DFT results

Ir(111), with a quarter layer of O in fcc hollows (2×2), O atom (bonded to H and Si, and to Ir of the surface; donating an H bond to O) of intact adsorbed SiMe3(OH), coverage 0.98 per nm² by PBEsol ΔSCF on r2SCAN+rVV10 geometries (remark: not checked against measurements) => core-level O 1s binding-energy shift (relative to O bonded to H and Si in gaseous SiMe3(OH), after adding the adsorbate-free surface's work function) -0.26 eV
the aqueous cleavage of the Si-N bond of SiH(OH)2-NHSiH3 (a cluster model of silicon nitride) by two HF, 3 further explicit waters, etchant at 1 mol/L, its parts already together, associative path by B3LYP-D4/C-PCM (remark: this method missed its lab check; ωB97M-V's Si-N barriers are far below those from measured etch rates) => increase in Gibbs energy at 25 °C across the pair of points setting the barrier in ωB97M-V 42.1 kJ mol⁻¹
interstitial O atom in the vicinity of the a-HfO2/a-SiO2 interface, site in a-HfO2 at 3.4 Å from interface no. 2, bound to 2 O in the +2 state and to 4 Hf in the -2 state by HISS (remark: one site in one model; includes a wider rearrangement of the stack; the defect moves or rebonds away from this site; the same calculation in HSE06 missed its lab check) => defect effective U parameter centered on charge state -1 -1.13 eV
wurtzite AlN, H-Y pair (H_i–Y_Al), charge +1, Cs symmetry, local vibrational mode: the highest of 4, mainly a stretch of N-H by PBEsol at r2SCAN's lattice => harm. freq. 3163 1/cm
ZrHCp2Cl adsorbed on Al-terminated D023-ZrAl3(110) by rev-vdW-DF2 (remark: this method missed its lab check; some starts fell apart, so it may be short-lived) => energy of formation from Zr(s), CH4(g), HCl(g) and H2(g) 6.36 eV
near-interface Si dangling bond backed by three Si, HfO2 on Si(001), 0.6 Å into the Si from interface 1, the upper (001) face of Si against HfO2, total charge 0, reaction: Si-H + HF → Si-F + H2 by HISS + transition-state theory with a kT/h prefactor (remark: one path at one site in one model; an end point may not be fully relaxed; more than one step, with one saddle converged; not checked against measurements) => log10 of the ZPE-corrected forward rate constant in s⁻¹ at 125 °C -4.3, log10 of the ZPE-corrected forward rate constant in s⁻¹ at 400 °C 3.0
short-circuited TiN(111)/Hf0.5Zr0.5O2(001)/TiN(111) capacitor with a polar Pca2_1 film and Ti-terminated electrodes, 8 cation planes thick, ordered alloy, rock-salt TiN strained to the film, abrupt single-domain model, polarization relative to cubic fluorite, Ta in place of the metal of the electrode's first plane at the top interface, polarized toward the top interface by r2SCAN+rVV10 (remark: not checked against measurements) => out-of-plane electric field in the film (negative when opposite to the polarization) 2.1 MV/cm
amorphous multicomponent oxide with In, Ga and Zn cations in a mole ratio of 2:1:2, In atom (with a share of the trapped electrons; neighbours O at 2.06, 2.22, 2.22 and 2.25 Å; nearest metal In at 2.84 Å; 2.06 Å from the defect) at an O vacancy with one H 2.9 Å away (charge -1; as H on metal; the missing O was bonded to 2 Ga and 1 Zn; the metals nearest to the vacant site are In at 2.1 Å, In at 2.1 Å, Zn at 2.2 Å, Zn at 3.3 Å and Ga at 3.4 Å) by DFT (r2SCAN) (remark: such values missed their lab check, which had only other elements; a learned potential made the glass; it may ionize in a larger cell; metals trap two of the electrons, and in HSE06 such forms are almost never as stable as charge +1; includes a lasting rearrangement of the glass) => C_Q(¹¹⁵In) -192 MHz, quadrupole asymmetry parameter η 0.39
C (Fd-3m), W on C's site, charge 0, spin 1, about Td symmetry, nucleus: C with 3 C at 1.50 Å and 1 W at 1.87 Å, 1.87 Å from the atom with the most spin, mean of 4 alike by r2SCAN on HSE06 geometries (remark: in a test radical the isotropic part was over 25% off the all-electron value) => carbon-13 contact hyperfine coupling -12.7 MHz, axial component b of the carbon-13 hyperfine tensor (A∥ = a + 2b) 0.38 MHz
gas-phase protolysis Ti(N(CH3)2)3Cp + CH3OH → Ti(N(CH3)2)2(CH3O)Cp + HN(CH3)2 by PBE0-D3(BJ)//ωB97X-D3(BJ) (remark: the same calculation in ωB97M-V missed its lab check on transition metals' reaction enthalpies) => enthalpy change of the reaction at 298 K -66.2 kJ mol⁻¹
the gas-phase protolysis In(CH3)2F + HF → In(CH3)F2 + CH4 by ωB97X-D3(BJ) => activation entropy ΔS‡ at 298 K and 1 bar for the singlet pathway from isolated reactants -135.3 J/(mol K), ZPE(TS) − ΣZPE(isolated reactants) for the singlet path -1.7 kJ mol⁻¹
wurtzite GaN (P6_3mc, hexagonal), vacancy-Mn pair (v_N–Mn_Ga), charge +2, spin 3/2, about Cs symmetry, nucleus: Ga with 4 N at 1.93 to 1.98 Å, 3.08 Å from the atom with the most spin, mean of 2 alike by DD-PBE0 on HSE06 geometries (remark: may be spin-contaminated; the isotropic part lacks core polarization) => isotropic hf interaction constant a of ⁶⁹Ga 15.1 MHz, ⁶⁹Ga anisotropic hyperfine parameter b (A∥ = a + 2b) 1.41 MHz
the reaction H2O2* → 2 OH* on Rh(111) precovered with 11.9 O per nm², 1.01 nm² cell by rev-vdW-DF2 (remark: not checked against measurements) => reaction energy with each species adsorbed separately -1.18 eV
CCC* → C2* + C* on O/Ru(10-15) (O precoverage = 14.8 nm⁻²), in-plane cell area 1.35 nm² by harmonic transition-state theory on RPBE//rev-vdW-DF2 (remark: the surface itself rearranges; the layer rearranges into a higher form than its reference, and a lower one may exist; the search may have missed a lower arrangement of the layer; only an estimate, as no saddle converged) => log10 of the forward rate coefficient in s⁻¹ at 200 °C 7.2, log10 of the forward rate coefficient in s⁻¹ at 300 °C 8.3, log10 of the forward rate coefficient in s⁻¹ at 400 °C 9.0, log10(k_rev/s⁻¹) at 300 °C, per site at unit coverages 9.4
RuAl (Pm-3m), randomly placed Ge atoms on Al sites, 6.1 per 100 lattice sites, or 12% of the Al sites, atoms at rest, averaged over directions by PBEsol + Kubo-Greenwood (remark: the extrapolation to zero broadening is over 20% unsure) => ρ_res 2.3 micro-ohm cm, concentration-normalised residual resistivity of the defects 0.38 μΩ cm per % of sites
clean Pt(111), ordered monolayer of the alcohol C12H26O (R-OH → RO* + ½ H2, R = dodecyl), surface density 3.75 molecules per nm², 1 in each cell by rev-vdW-DF2 => gauche defect count of the molecular tails 0 per cell, average number of molecule–surface bonds 1 per molecule, adsorbate–surface O–Pt bond length 2.00 Å